First-principles data

Formula  Symmetry  Method  Computed min. direct gap [eV]
Zn2GaO2N  Cmc2_1  hybrid DFT (HSE06)  2.62
MoTeSe  Cm  hybrid DFT (HSE06)  1.56
Ba2Cu2CoO2S2  I4/mmm  hybrid DFT (HSE06)  2.36
Ag2MgSnSe2S2  C2  hybrid DFT (HSE06)  1.64